With PBEsol on HSE06 geometries, we obtain for Y on Al's site next to a vacancy of Al in wurtzite AlN [P63mc] (charge -1, spin 1, about Cs symmetry, nucleus: N with 2 Al at 1.78 to 1.79 Å and 1 Y at 2.10 Å, 3.16 Å from the atom with the most spin) (remark: the sign means little, as η is near 1) a quadrupole coupling eQVzz/h of ¹⁴N of 2.92 MHz.